Simulation summary

Q: What does DD-RSH-CAM give for a substitutional barium atom (Ba$_\text{Ge}$) in Ge (germanium)?
A: The d$_{NN}$(Ba–Ge) at q = 0 is 2.87 angstrom, the barium displacement from the lattice site in the 0 charge state is 1.41 angstrom, the d$_{NN}$(Ba–Ge) at q = -1 is 3.11 angstrom, the barium displacement from the lattice site in the -1 charge state is 1.40 angstrom, the d$_{NN}$(Ba–Ge) at q = -2 is 3.12 angstrom and the barium displacement from the lattice site in the -2 charge state is 1.40 angstrom.